{"formula": "orthorhombic Sr3Pd6Sb5", "sg": "Pmmn", "xc": "DFT (r2SCAN)", "computed Eg (with SOC) [eV]": 0.00}
{"formula": "monoclinic Cs2NpBr4Cl2", "sg": "C2/m", "xc": "r2SCAN+rVV10", "electron effective mass m* [m_e]": 14.00}
{"formula": "monoclinic Sr4Cu2Al3", "sg": "C2/m", "xc": "DFT (r2SCAN)", "E_form [eV atom⁻¹]": -0.16}
{"formula": "tetragonal CuGeP2", "sg": "I-42d", "xc": "DFT (r2SCAN)", "bulk modulus B [GPa]": 93}
{"formula": "monoclinic BaH4I2O10·2H2O", "sg": "C2/c", "xc": "DFT (r2SCAN)", "m*_DOS (electrons) [m_e]": 0.74, "conduction band effective density of states Nc at 300 K [cm⁻³]": 1.6e+19, "CB1–CB2 separation [eV]": 0.70, "valence-band hole effective mass [m_e]": 22, "mh* (DOS) [m_e]": 17, "300 K effective density of valence-band states NV [cm⁻³]": 1.8e+21}
{"formula": "tetragonal YZr2In", "sg": "P4/mmm", "xc": "DFT (r2SCAN)", "electron occupation of the 4d subshell per yttrium atom": 2.2, "centre of gravity of the occupied Y 4d states with respect to the Fermi energy [eV]": -1.45, "electron occupation of the 4d subshell per zirconium atom": 3.1, "centre of gravity of the occupied Zr 4d states with respect to the Fermi energy [eV]": -1.16, "electron occupation of the 5s subshell per indium atom": 1.1, "centre of gravity of the occupied In 5s states with respect to the Fermi energy [eV]": -6.00}
{"formula": "monoclinic Ba4SbTe2I", "sg": "P2/m", "xc": "r2SCAN+rVV10", "mh* (∥ b) [m_e]": 0.26, "hole effective mass along a direction 2° from [101] [m_e]": 0.87, "hole effective mass along a direction 2° from [10−1] [m_e]": 3.2}
{"formula": "In5S4", "sg": "Pa-3", "xc": "r2SCAN+rVV10 shifted to the HSE06 gap", "static refractive index n(0)": 4.05, "high-frequency dielectric constant": 16.4, "589 nm refractive index": 2.81, "direct-transition absorption onset at α = 1 × 10⁴ cm⁻¹ [eV]": 0.67, "computed energy difference ΔE (absorption onset minus band gap) [eV]": 0.07, "direct-transition absorption onset at α = 10 × 10⁴ cm⁻¹ [eV]": 0.73}
{"formula": "triclinic Fe9Ti7O24", "sg": "P1", "xc": "r2SCAN+U", "mean Bader atomic volume of iron [Å³]": 9.0, "mean Bader atomic volume of titanium [Å³]": 7.0, "mean Bader atomic volume of oxygen [Å³]": 12.2}
{"formula": "monoclinic RbRu(SO4)2", "sg": "C2/m", "xc": "DFT (r2SCAN)", "separation of the two highest valence bands in the VBM spin channel [eV]": 0.30}
{"formula": "monoclinic Y2ScSb3", "sg": "C2/m", "xc": "r2SCAN+rVV10", "small-sphere absorption in water over the 400–700 nm range [μm²/μm³]": 13, "small-sphere absorption in water over the 700–1350 nm range [μm²/μm³]": 4.5}
{"formula": "Ir2TiIn", "sg": "P4/mmm", "xc": "DFT (r2SCAN)", "E_form [eV atom⁻¹]": -0.64}